Q: What does DFT (r2SCAN) give for the Sm2MnCo3Si4(104) surface [P-4m2]?
A: The γ_surf is 1.7 J/m^2.

Q: What does DFT (r2SCAN) give for Y2Ge3N4 [Imm2]?
A: The E_f is -0.7 eV/atom.

Task: estimate the DFT (r2SCAN) result for MgRu [P4/nmm].
Answer: mass density 6.31 g/cm^3, signed distance to the hull of all other phases (positive above) 102 meV per atom, energy of cohesion 4.02 eV/atom and DOS at the Fermi level 0.60 per eV per atom

Q: What does r2SCAN+U give for Ca2VO3 [P-3m1]?
A: The volume per atom is 12 Å³ per atom.